{"compound": "clean m-HfO₂(001)", "system": "C atom (bonded to 3 H and N; one of 2 alike) of intact adsorbed SiMe3(NMe2), coverage 0.95 per nm²", "method": "PBEsol ΔSCF on r²SCAN+rVV10 geometries", "remark": "its lab check passed, but had no case like this; the surface is metastable, as it has a lower form; a bond of the surface opens", "C 1s core ionization energy (relative to the vacuum level of the surface with no adsorbate, calibrated using one experimental peak) [eV]": 291.34}
{"compound": "bare Pt(111)", "system": "C atom (bonded to 3 H and O) of intact adsorbed MeOH, coverage 0.94 per nm²", "method": "RPBE ΔSCF on r²SCAN+rVV10 geometries", "C 1s core-level binding energy (CLBE, Fermi-level reference, aligned to one measured peak) [eV]": 285.73}
{"compound": "hydroxylated α-Al2O3(0001), with 15.3 bridging OH per nm²", "system": "C atom (in a molecule with no bond to the surface; bonded to 4 C) of intact adsorbed dicobalt hexacarbonyl tert-butylacetylene, coverage 0.73 per nm²", "method": "HSE06 ΔSCF on r²SCAN+rVV10 geometries", "remark": "its lab check passed, but had no case like this", "C 1s core ionization energy (relative to the vacuum level of the surface with no adsorbate, calibrated using one experimental peak) [eV]": 290.32}
{"compound": "bare Si0.5Ge0.5(100), with buckled dimers (p(2×2))", "system": "C atom (bonded to 2 F and C, and to Ge of the surface) of intact adsorbed hexafluorobutadiene, coverage 0.82 per nm²", "method": "HSE06 ΔSCF on r²SCAN+rVV10 geometries", "remark": "its lab check passed, but had no case like this; one random arrangement of the alloy", "C 1s core ionization energy (relative to the vacuum level of the surface with no adsorbate, calibrated using one experimental peak) [eV]": 293.69}
{"compound": "clean GaAs(110)", "system": "C atom (in C2H6N; bonded to 3 H and N; one of 2 alike) of the adsorbed product of the step Ti(NMe2)4 → Ti(NMe2)3* + NMe2*, coverage 0.74 per nm²", "method": "PBEsol ΔSCF on r²SCAN+rVV10 geometries", "remark": "its lab check passed, but had no case like this; the product may have lower forms", "C 1s core ionization energy (relative to the vacuum level of the surface with no adsorbate, calibrated using one experimental peak) [eV]": 289.98}
{"compound": "bare Ta(110)", "system": "C atom (in C2H6N; bonded to 3 H and N; one of 2 alike) of the adsorbed product of the step Hf(NMe2)4 → Hf(NMe2)3* + NMe2*, coverage 0.81 per nm²", "method": "PBEsol ΔSCF on r²SCAN+rVV10 geometries", "remark": "its lab check passed, but had no case like this; the product may have lower forms", "C 1s core-level binding energy (CLBE, Fermi-level reference, aligned to one measured peak) [eV]": 285.39}
{"compound": "hydroxylated wurtzite ZnO(0001), with 5.6 bridging OH per nm²", "system": "C atom (bonded to 2 H and C, and to Zn of the surface) of intact adsorbed C2H4, coverage 0.92 per nm²", "method": "PBEsol ΔSCF on r²SCAN+rVV10 geometries", "remark": "the slab has an unscreened polarization field; the slab's own field lowers the top's lines by roughly 0.2 eV against the substrate's; a bond of the surface opens", "C 1s core ionization energy (relative to the vacuum level of the surface with no adsorbate, calibrated using one experimental peak) [eV]": 286.76}
{"compound": "bare NiSi(010), in the setting Pnma, whose b is the shortest axis", "system": "C atom (in C6H7; bonded to H and 2 C, and to Si of the surface) of reacted Pt(MeCp)Me3 (split into C2H6Pt (on Ni and Si), C6H7 (on Ni and Si) and CH3 (on Si)), coverage 0.89 per nm²", "method": "r²SCAN ΔSCF on r²SCAN+rVV10 geometries", "remark": "its lab check passed, but had no case like this; the thin slab distorts; the surface is metastable, as it has a lower form; other products may be lower", "C 1s core-level binding energy (CLBE, Fermi-level reference, aligned to one measured peak) [eV]": 284.24}
{"compound": "bare W(110) slab", "system": "C atom (in C2H6N; bonded to 3 H and N; one of 2 alike) of the adsorbed product of the step Ta(NMe2)5 → Ta(NMe2)4* + NMe2*, coverage 0.88 per nm²", "method": "RPBE ΔSCF on r²SCAN+rVV10 geometries", "remark": "its lab check passed, but had no case like this; the product may have lower forms", "C 1s core-level binding energy (CLBE, Fermi-level reference, aligned to one measured peak) [eV]": 285.52}
{"compound": "adsorbate-free cubic-phase TaN(100) with structural distortion", "system": "C atom (bonded to 3 H and C) of intact adsorbed BuSH, coverage 0.65 per nm²", "method": "r²SCAN ΔSCF on r²SCAN+rVV10 geometries", "remark": "its lab check passed, but had no case like this; the thin slab distorts; the surface is metastable, as it has a lower form; the slab is probably too thin, so it may be 0.4 eV off; the hole is probably overscreened in this small cell", "C 1s core-level binding energy (CLBE, Fermi-level reference, aligned to one measured peak) [eV]": 285.98}
{"compound": "β-Si3N4(0001) with 6.0 NH2 and 6.0 NH per nm²", "system": "C atom (in a molecule with no bond to the surface; bonded to 3 H and N; one of 6 alike) of intact adsorbed SiH(NMe2)3, coverage 0.67 per nm²", "method": "HSE06 ΔSCF on r²SCAN+rVV10 geometries", "remark": "its lab check passed, but had no case like this", "C 1s core ionization energy (relative to the vacuum level of the surface with no adsorbate, calibrated using one experimental peak) [eV]": 290.14}
{"compound": "O-covered Ir(111) (0.25 ML, fcc sites, 2×2)", "system": "C atom (bonded to 3 H and N; C-N 1.38 Å; one of 3 alike) of intact adsorbed Al(NMe2)3, coverage 0.98 per nm²", "method": "RPBE ΔSCF on r²SCAN+rVV10 geometries", "remark": "its lab check passed, but had no case like this", "C 1s core-level binding energy (CLBE, Fermi-level reference, aligned to one measured peak) [eV]": 284.71}
{"compound": "(101) surface of α-cristobalite SiO₂ with a single-silanol density of 4.9 nm⁻²", "system": "C atom (in a molecule with no bond to the surface; bonded to H, 2 C and Mo; one of 12 alike) of intact adsorbed Mo(C6H6)2, coverage 0.61 per nm²", "method": "r²SCAN ΔSCF on r²SCAN+rVV10 geometries", "remark": "its lab check passed, but had no case like this", "C 1s core ionization energy (relative to the vacuum level of the surface with no adsorbate, calibrated using one experimental peak) [eV]": 290.04}
{"compound": "bare Ru(0001) slab", "system": "C atom (bonded to H, 2 C and Hf; one of 5 alike) of intact adsorbed HfCp2Cl2, coverage 0.99 per nm²", "method": "PBEsol ΔSCF on r²SCAN+rVV10 geometries", "remark": "its lab check passed, but had no case like this; partly dissociated, with a bond stretched by over 18%", "C 1s core-level binding energy (CLBE, Fermi-level reference, aligned to one measured peak) [eV]": 284.45}
{"compound": "uncovered (111) face of CoSi₂ with a terminal silicon–cobalt–silicon trilayer", "system": "C atom (in CH3; bonded to 3 H, and to Si and Co of the surface) of reacted InMe3 (split into CH3In (on Co and Si), CH3 (on Co and Si) and CH3 (on Si)), coverage 0.91 per nm²", "method": "r²SCAN ΔSCF on r²SCAN+rVV10 geometries", "remark": "its lab check passed, but had no case like this; other products may be lower", "C 1s core-level binding energy (CLBE, Fermi-level reference, aligned to one measured peak) [eV]": 283.87}
{"compound": "hydroxylated β-Ga2O3(010), with 5.8 terminal OH and 5.8 bridging OH per nm²", "system": "C atom (in C5H7O2; bonded to H and 2 C) of reacted acetylacetone (enol) (split into C5H7O2 (on Ga) and H (on O)), coverage 0.73 per nm²", "method": "r²SCAN ΔSCF on r²SCAN+rVV10 geometries", "remark": "its lab check passed, but had no case like this; other products may be lower", "C 1s core ionization energy (relative to the vacuum level of the surface with no adsorbate, calibrated using one experimental peak) [eV]": 289.44}
{"compound": "p(2×1)-O/Mo(110) (0.5 ML, threefold hollow)", "system": "C atom (bonded to 2 H and 2 C; one of 2 alike) of intact adsorbed tricarbonyl(1,3-cyclohexadiene)ruthenium, coverage 0.89 per nm²", "method": "PBEsol ΔSCF on r²SCAN+rVV10 geometries", "remark": "its lab check passed, but had no case like this; a bond of the surface opens; the hole is probably overscreened in this small cell; a charge-transfer final state, so the main line may lie higher", "C 1s core-level binding energy (CLBE, Fermi-level reference, aligned to one measured peak) [eV]": 285.19}
{"compound": "AlN(101̄0) slab with each top Al terminated by a single NH₂ and each top N by a single H", "system": "C atom (in C2H8AlN2; bonded to 3 H and C) of the adsorbed product of the step N-AlEt2* + N2H4 → N-AlEt(NHNH2)* + C2H6 (earlier: AlEt3 monomer binds at N-H and loses Et as C2H6), coverage 1.08 per nm²", "method": "r²SCAN ΔSCF on r²SCAN+rVV10 geometries", "remark": "its lab check passed, but had no case like this; the product may have lower forms", "C 1s core ionization energy (relative to the vacuum level of the surface with no adsorbate, calibrated using one experimental peak) [eV]": 288.92}
{"compound": "Si(100)-(2×1) with two Cl atoms per dimer, one at each end", "system": "C atom (in C13H17HfO; bonded to 3 C and Hf; one of 2 alike) of reacted Hf(MeCp)2Me(OMe) (split into C13H17ClHfO (with Cl from the slab, with no bond to the surface) and CH3 (on Si)), coverage 0.42 per nm²", "method": "PBEsol ΔSCF on r²SCAN+rVV10 geometries", "remark": "its lab check passed, but had no case like this; other products may be lower", "C 1s core ionization energy (relative to the vacuum level of the surface with no adsorbate, calibrated using one experimental peak) [eV]": 289.60}
{"compound": "bare InAs(110)", "system": "C atom (in C2H6N; bonded to 3 H and N; one of 2 alike) of the adsorbed product of the step Hf(NMe2)4 → Hf(NMe2)3* + NMe2*, coverage 0.64 per nm²", "method": "PBEsol ΔSCF on r²SCAN+rVV10 geometries", "remark": "its lab check passed, but had no case like this; the product may have lower forms", "C 1s core ionization energy (relative to the vacuum level of the surface with no adsorbate, calibrated using one experimental peak) [eV]": 289.39}
{"compound": "Ge(100)-(2×1), with one OH and one H on each dimer, and every OH on the same side of the row", "system": "C atom (in C2H4; bonded to 2 H and C, and to Ge of the surface; one of 2 alike) of reacted C2H4 (inserted into a surface Ge-Ge bond), coverage 0.78 per nm²", "method": "r²SCAN ΔSCF on r²SCAN+rVV10 geometries", "remark": "other products may be lower", "C 1s core ionization energy (relative to the vacuum level of the surface with no adsorbate, calibrated using one experimental peak) [eV]": 288.88}
{"compound": "clean m-ZrO₂(1̄11)", "system": "C atom (bonded to 2 O and C, and to O of the surface) of intact adsorbed CF3COOH, coverage 0.75 per nm²", "method": "HSE06 ΔSCF on r²SCAN+rVV10 geometries", "remark": "its lab check passed, but had no case like this; at best metastable, as a reacted form is lower; a bond of the surface opens", "C 1s core ionization energy (relative to the vacuum level of the surface with no adsorbate, calibrated using one experimental peak) [eV]": 294.85}
{"compound": "clean GaN(101̄0)", "system": "C atom (bonded to H and 2 O, and to N of the surface) of intact adsorbed HCOOH, coverage 1.01 per nm²", "method": "PBEsol ΔSCF on r²SCAN+rVV10 geometries", "remark": "its lab check passed, but had no case like this; at best metastable, as a reacted form is lower", "C 1s core ionization energy (relative to the vacuum level of the surface with no adsorbate, calibrated using one experimental peak) [eV]": 292.58}
{"compound": "clean TiN(100)", "system": "C atom (in C6H14N; bonded to 3 H and C; one of 4 alike) of the adsorbed product of the step SiH3* → SiH2* + H* (earlier: SiH3(NiPr2) dissociates at its bond to NiPr2), coverage 0.86 per nm²", "method": "PBEsol ΔSCF on r²SCAN+rVV10 geometries", "remark": "its lab check passed, but had no case like this; the product may have lower forms; the hole is probably overscreened in this small cell", "C 1s core-level binding energy (CLBE, Fermi-level reference, aligned to one measured peak) [eV]": 285.38}